DFT results

1. Ge(110):H with one H on every top-layer Ge atom, after uptake of 2.9 HCl per nm², 1.36 nm² cell: HSE06//r2SCAN+rVV10 (remark: a rebuilt layer, which a real surface needn't reach; r2SCAN+rVV10 missed its lab check on level shifts) E_vac(modified) − E_vac(unmodified), each relative to the potential deep in the slab 0.77 eV